Simulation summary

Q: What does PBEsol+DMFT give for Hf2TiTaN (P4/mmm)?
A: The maximum long-time d-shell magnetic moment in the paramagnetic phase is 0.090 Bohr magnetons, the max. instantaneous d moment is 1.525 Bohr magnetons and the ratio of the quasiparticle effective mass to the band mass is 1.045.